Computed values

crystal & space group & theory & energy of mixing from Rb4OBr2 and Cs4OBr2 in the I4/mmm structure [meV/atom] \\
\hline
Cs3RbOBr2 & Immm & DFT-HSE06 & -10.24 \\